formula	case	method	remark	result
tetragonal (P4mm) BaTiO3(001) sandwiched between IrO2-terminated SrIrO3(001) electrodes under short-circuit conditions	ferroelectric thickness 17 cation layers, BaO terminal planes, cubic perovskite SrIrO3 contacts strained to match the film, ideally abrupt interfaces, one domain	PBEsol on r²SCAN+rVV10 geometries	the same calculation in r2SCAN+rVV10 missed its lab check; a band edge is near the Fermi level in r2SCAN+rVV10, so carriers may spill into the film; includes any change in the interface's bonding	change in the electron barrier on polarization switching (pointing away from the electrode minus toward it) 0.70 eV
gas-phase dissociative ionization e⁻ + nPr → C3H6⁺ + H + 2 e⁻	parent molecule: propyl radical	ωB97M-V//ωB97X-D3(BJ)	not checked against measurements	thermochemical threshold energy at 0 K 10.83 eV
F on O's site in amorphous In-Ga-Zn oxide (In:Ga:Zn = 1:1:4)	at an O site originally bonded to Ga at 1.84 Å, Zn at 1.99 Å, In at 2.18 Å, Zn at 2.25 Å, Fermi level at the conduction band minimum, against ½F2 and ½O2	HISS	a learned potential made the glass; not checked against measurements; one site in one model; in a larger cell the conduction band may take its electrons	formation energy (charge -1) 0.21 eV
GaMe3 adsorbed on Si(100)-(2×1), with one F on each dimer atom	intact molecule, surface coverage 0.85 nm^-2	ωB97M-V//r²SCAN+rVV10	not checked against measurements; at best metastable, as a reacted form is lower in r2SCAN+rVV10	adsorption energy (negative if bound) -0.52 eV
isolated Na atom on a suspended pristine 1H-WS2 monolayer	adatom binding site, substrate supercell of 81 atoms	HSE06+rVV10 on r²SCAN+rVV10 geometries	the spin state depends on the k-mesh	highest filled level relative to the vacuum (on the atom's side) -3.27 eV; lowest empty level relative to the vacuum (on the atom's side) -3.03 eV
AlMe3 adsorbed on bare 4H-SiC(11-20)	intact molecule, surface coverage 0.93 nm^-2	HSE06-D3//r²SCAN+rVV10	the same calculation in r2SCAN+rVV10 missed its lab check	adsorption energy (against half a free Al2Me6 molecule) -3.06 eV
the gas-phase dissociative ionization e⁻ + Te(vinyl)2 → Te(vinyl)⁺ + C2H3 + 2 e⁻	-	PBE0-D3(BJ)//ωB97X-D3(BJ)	not checked against measurements	thermochemical threshold energy at 0 K 10.79 eV
amorphous InGaZnO4 (cooled at 270 K/ps)	O atom (bonded to 2 Ga and 2 Zn; 2.61 Å from the defect) at interstitial H (charge +1; as a hydroxyl; nearest metals Ga at 2.3 Å, In at 2.5 Å, Ga at 2.5 Å, Zn at 2.6 Å and Ga at 2.7 Å)	r2SCAN meta-GGA	such values missed their lab check; a learned potential made the glass	quadrupole coupling C_Q of ¹⁷O -2.35 MHz; field-gradient asymmetry η 0.14
fluorinated monoclinic HfO2(-111) surface at a F coverage of 18.3 nm⁻²	ligand transfer F* + HCl → Cl* + HF, which hands Cl to a top Hf atom (originally bonded to 5 F and 3 O), cell area 1.31 nm²	r²SCAN+rVV10	this method missed its lab check on barriers; a higher saddle may lie on the way; no saddle was found; the ligand ends on another atom; the starting site has a lower form; the surface is metastable, as it has a lower form	overall barrier (largest rise from any state to a later one, desorption included) 0.86 eV
Cl⁺ fragment ion production via e⁻ + SeCl2 → SeCl + Cl⁺ + 2e⁻ in the gas phase	-	ωB97M-V//ωB97X-D3(BJ)	not checked against measurements	thermochemical threshold energy at 0 K 15.44 eV
the reaction cyclo[CCHCHCHCHCH]* → cyclo[CCCHCHCHCH]* + H* on Mo/Si-terminated tetragonal MoSi2(110)	-	RPBE//rev-vdW-DF2	not checked against measurements	reaction energy (each species adsorbed separately) -0.47 eV
a free-standing (001) film of 8 cation layers cut from polar orthorhombic (Pca21) ZrO2	polar axis c, with 2 H2O taken up on each face and 1 × (H⁺ taken off on the positive face and H⁺ added on the negative face) per 27 Å² cell	r²SCAN+rVV10	not checked against measurements	spacing between cation layers 7 and 8 (counted from the polarization's positive face) 2.528 Å
a-InGaZnO (In:Ga:Zn = 3:1:1)	O atom (bonded to 3 In and 1 Zn; 3.36 Å from the defect) at interstitial H (charge -1; as H on metal; nearest metals In at 1.9 Å, In at 2.1 Å, In at 2.9 Å, In at 3.2 Å and In at 3.7 Å)	LAK on r²SCAN geometries	such values missed their lab check; a learned potential made the glass; usually not the lowest form at this charge; includes a lasting rearrangement of the glass	quadrupole coupling C_Q of ¹⁷O -2.33 MHz
amorphous indium gallium oxide with an atomic In:Ga ratio of 1:2	O atom (bonded to 2 In and 1 Ga; 3.30 Å from the defect) at an O vacancy holding two H (charge 0; as two H on metals; the missing O was bonded to 4 Ga; nearest metals Ga at 1.6 Å, Ga at 2.1 Å, Ga at 2.3 Å, Ga at 2.3 Å and Ga at 3.2 Å)	HSE06 on r²SCAN geometries	such values missed their lab check; a learned potential made the glass	quadrupole coupling C_Q of ¹⁷O 4.65 MHz
clean tungsten (110) surface	reaction Mo(CO)6 → Mo(CO)5* + CO* at a full inhibitor layer of butanal (bound by butanal → C4H7O* + ½ H2; 4.0 per nm²), surface cell area 1.48 nm², p = 10 Pa	transition-state theory on optB88-vdW//r²SCAN+rVV10	not checked against measurements; from a constrained structure, not a true saddle; the inhibitors move aside, over an unknown barrier; with estimated vibrations	Arrhenius activation energy of the reaction from the adsorbed state (250 °C) 1.29 eV; log10 of the rate constant of the reaction from the adsorbed state in s⁻¹ (250 °C) -2.5; log10 of the reverse rate constant in s⁻¹ (250 °C) -0.4; log10 of the forward rate per site in s⁻¹, ignoring the reverse reaction (250 °C) -10.8
half-Heusler MgNiBi	-	DFT (PBEsol)	not checked against measurements	squared Drude plasma energy 31.7 eV²
HCl adsorbed on bare Mo(110)	coverage 0.89 per nm², intact	r²SCAN+rVV10	at best metastable, as a reacted form is lower in r2SCAN+rVV10	deformation energy of the surface 0.05 eV; deformation energy of the adsorbate 0.00 eV; interaction energy of the deformed adsorbate and surface -0.48 eV; nonlocal dispersion term of the adsorption energy -0.17 eV; zero-point energy change on adsorption 0.03 eV; highest harmonic wavenumber of the adsorbate 2758 cm-1
gas-phase reaction SiMe2(OMe)2 + H2O → SiMe2(OH)(OMe) + MeOH	-	transition-state theory on r²SCAN-D4//PBE0-D3(BJ)	not checked against measurements; the barrier from the reactants' complex may be much higher	log10 of the rate per molecule in s⁻¹ under 100 Pa of the co-reactant (200 °C) -9.2; log10 of the rate per molecule in s⁻¹ under 100 Pa of the co-reactant (300 °C) -7.3; log10 of the rate per molecule in s⁻¹ under 100 Pa of the co-reactant (400 °C) -5.9
Cl⁻ formation from gaseous HfCl3(O2CH) by electron-induced ion-pair dissociation, leaving HfCl2(O2CH)⁺	-	ωB97M-V//ωB97X-D3(BJ)	not checked against measurements	thermochemical threshold energy at 0 K 8.25 eV
gaseous Mo(O)HCl⁺	quartet, rearranged, cation of: chlorohydridooxomolybdenum	ωB97X-D3(BJ)	-	Hirshfeld charge on the Mo atom 0.99 e; Hirshfeld charge on the O atom -0.24 e; Hirshfeld charge on the H atom 0.26 e; Hirshfeld charge on the Cl atom -0.01 e; Hirshfeld spin population on the Mo atom 2.90; Hirshfeld spin population on the O atom 0.02
adsorbate-free Ru(0001)	Ga atom (bonded to 3 C, and to 3 Ru of the surface) of intact adsorbed GaEt3, coverage 0.99 × 10¹⁴ cm⁻²	r²SCAN ΔSCF on r²SCAN+rVV10 geometries	not checked against measurements; at best metastable, as a reacted form is lower	core-level Ga 2p3/2 binding-energy shift (relative to Ga bonded to 3 C in gaseous GaEt3, after adding the adsorbate-free surface's work function) -1.72 eV; initial-state part of the Ga 2p3/2 shift (relative to Ga bonded to 3 C in gaseous GaEt3, after adding the adsorbate-free surface's work function) 1.14 eV; final-state (screening) part of the Ga 2p3/2 shift (relative to Ga bonded to 3 C in gaseous GaEt3, after adding the adsorbate-free surface's work function) -2.86 eV
Cl at the grain boundary of a Σ3 (112)[1-10] symmetric tilt bicrystal of fcc Ir	Ir-site substitution, solute areal density 5.52 nm⁻²	r²SCAN + Landauer transport	this method missed its lab check on pure metals' clean boundaries; may not be converged	specific resistance added to the clean boundary's 0.256 fΩ m²; specific resistance 0.831 fΩ m²; mean electron reflection probability 62.4 %; Landauer conductance per area 0.7517 ×10¹⁵ S/m²
gaseous SnCl(NEt2)	name: chloro(diethylamido)tin	ωB97M-V//ωB97X-D3(BJ)	not checked against measurements	adiabatic electron affinity 0.90 eV
amorphous gallium zinc oxide with an atomic Ga:Zn ratio of 2:1	O vacancy holding one H (charge 0; as H on metal; the missing O was bonded to 3 Ga; nearest metals Ga at 1.7 Å, Ga at 1.7 Å, Ga at 2.0 Å, Ga at 3.3 Å and Zn at 3.4 Å)	LAK on r²SCAN geometries	not checked against measurements; a learned potential made the glass; this form is never the stable one in HSE06	standard deviation of the whole ESR pattern from In, Ga and H hyperfine splittings 129.4 mT; standard deviation of the whole ESR pattern from In, Ga and H hyperfine splittings (without the nucleus that adds most) 17.4 mT; participation ratio of the spin (as a share of a cell of about 170 atoms) 0.029